Formula  Case  Functional  Remark  Energy barrier measured from the isolated adsorbed reactants [eV]
the reaction H2* + O* → OH* + H* on Mo(321)  -  rev-vdW-DF2  this method missed its lab check  0.92
the reaction acac* + HCOOH* → Hacac* + HCOO* on Ru(10-15)  Hacac: acetylacetone (enol), acac: acetylacetonate  RPBE//rev-vdW-DF2  the barrier may be too low, as DFT didn't follow the whole path  0.61
reaction N₂H₄* + Cl* → NH₂NH* + HCl* on the Ir(111) surface  -  r2SCAN+rVV10//rev-vdW-DF2  the same calculation in rev-vdW-DF2 missed its lab check; a lower minimum lies just before the saddle  1.40
reaction Si3H8* + Cl* → SiH3SiH2SiH2* + HCl* on Ni/Si-terminated NiSi(010) (axes b < a < c)  -  RPBE//rev-vdW-DF2  an adsorbate has partly split  1.41
reaction NH₂* + O* → NH* + OH* on the Rh(211) surface  -  RPBE//rev-vdW-DF2  -  1.37
the reaction CHCHO* + O* → CHCO* + OH* on W(110)  -  optB88-vdW//rev-vdW-DF2  the same calculation in rev-vdW-DF2 missed its lab check  2.15